{"formula": "S₆Sb₃Te", "sg": "P2₁/m, no. 11", "xc": "r2SCAN+rVV10", "electrons per atom (filled shells, Sb 5s)": 1.9, "band centre from the Fermi level (filled shells, Sb 5s) [eV]": -9.17, "electrons per atom (filled shells, Sb 5p)": 2.3, "electrons per atom (filled shells, Te 5s)": 1.9, "band centre from the Fermi level (filled shells, Te 5s) [eV]": -12.60, "electrons per atom (filled shells, Te 5p)": 3.3}